First-principles data

## triclinic Si7C3Ge4 (P1), Sn_Si (site 6 of 7), 1 in 14
HSE06 hybrid DFT results
density of states within about 0.4 eV of the Fermi level: 0.036 states/eV per atom

## tetragonal SrPdAuAsBi (P4/nmm)
GGA-PBEsol results
density of states within about 0.4 eV of the Fermi level: 0.416 states/eV per atom

## tetragonal Sc8GeAs5 (I-4), Nb_Sc (site 2 of 2), 1 in 16
r2SCAN meta-GGA results
density of states within about 0.4 eV of the Fermi level: 0.761 states/eV per atom

## YRhPt (Imma), neutral Pt vacancy, 36-atom cell
r2SCAN meta-GGA results
density of states within about 0.4 eV of the Fermi level: 0.701 states/eV per atom

## Mg3ZnGa4 (P-1), neutral Ga-on-Mg antisite (12-fold site), 32-atom cell
HSEsol results
density of states within about 0.4 eV of the Fermi level: 0.303 states/eV per atom

## ScZr2ZnN (P4/mmm)
HSE06 hybrid DFT results
density of states within about 0.4 eV of the Fermi level: 0.358 states/eV per atom

## triclinic TiMo2NbC4 (P-1), Nb_Mo^{×}, 32-atom cell
GGA-PBEsol results
density of states within about 0.4 eV of the Fermi level: 0.327 states/eV per atom

## CaSn2Bi2 (Cmcm), neutral Sn vacancy (site 1 of 2), 30-atom cell
GGA-PBEsol results
density of states within about 0.4 eV of the Fermi level: 0.511 states/eV per atom